When B incorporated on the N sublattice (B_N) (next to 3 Nb and 3 Zr) in ordered Hf₀.₅Zr₀.₅NbN₂ in P6̄m2, No. 187 (1 in 16) is calculated with DFT-PBEsol, the near-Fermi-level density of states (DOS, window half-width ≈ 0.4 eV) is 0.368 states/eV per atom.
When the (10-10) surface of Ca2Pd in P-62m (6.8 Å film) is calculated with DFT-HSE06 (remark: doubtful: this k-mesh is coarse for a metal), the EA is 2.8 eV.
When neutral C in an interstitial position (Cᵢ) in IrMg₃Y₃Zn₂ in P31m, No. 157 (27-atom cell, from the pure elements) is calculated with r²SCAN+SOC (remark: doubtful: it includes the strain energy of another functional's geometry), the E_form is 0.1 eV.
When LuNbO₄ in P2/c, No. 13 is calculated with DFT-r2SCAN, the formation energy per atom is -3.5 eV/atom.
When Cd substituting for In in InGa2N3 in Pmn21 (1 in 4) is calculated with DFT-PBEsol (remark: doubtful: the k-mesh, or the interpolation on it, may be too coarse), the net spin magnetic moment per cell is 0.475 μB and the max. atomic spin moment ms is 0.086 μB.
When Au5Ni4 in I4/mmm is calculated with EAM (force field), the single-crystal elastic constant C44 is 58.52 GPa, the maximum zone-centre phonon frequency ω_max of the modelled cell is 179.9 cm⁻¹, the Poisson's ratio (Voigt–Reuss–Hill average) is 0.391, the longitudinal sound velocity vl (polycrystalline) is 3.503 km s⁻¹, the speed of sound (shear waves, polycrystal) is 1.485 km s⁻¹ and the Debye characteristic temperature from elastic data is 205.0 K.
When Mo₂Ru₃W(112̄0) in P6̄m2, No. 187 (6.9 Å film) is calculated with DFT-r2SCAN, the near-Fermi-level density of states (DOS, window half-width ≈ 0.2 eV) is 1.107 states/eV per atom.
When N₆NbTi₂Zr₃ in P3m1, No. 156 is calculated with PET-MAD-S 1.6 (machine-learned potential), the formation energy per atom is -1.8 eV/atom.
When Si incorporated on the Sb sublattice (Si_Sb) (next to 3 Al and 1 Ga) in AlAs₅Ga₆Sb₂ in P1, No. 1 (1 in 6) is calculated with DFT-r2SCAN (remark: doubtful), the substitution energy E_sub is 0.7 eV.
We ran N12-SX on the (11-20) surface of CsNa5Bi2 in P3m1 (13.6 Å film) and found that its ionization potential is 3.0 eV.
We ran rVV10 on Ta substituting for V in 1T-VTe2 in P-3m1 (1 in 9) (remark: doubtful) and found that its net spin magnetic moment per cell is 10.23 μB.
When AgAuBa₄N₂Rh₂ in I4/mmm, No. 139 is calculated with DFT-r2SCAN, the speed of sound (shear waves, polycrystal) is 2.001 km s⁻¹ and the Debye characteristic temperature from elastic data is 227.2 K.